r2SCAN+rVV10 predicts that a rhombohedral-stacked WS2 bilayer in the AbA BcB configuration (+2% equibiaxial strain, bottom-up stacking notation, uppercase anions) (remark: not checked against measurements) has an interlayer electron transfer (bottom to top) of 1.88 ×10¹² cm⁻².